Calculated properties

monoclinic AuCu₂AsSe₃S [Cm] was studied in DFT (PBE), where its mean S–neighbor distance (4 nearest neighbors) equals 2.354 Å and its mean Se–neighbor distance (4 nearest neighbors) equals 2.494 Å.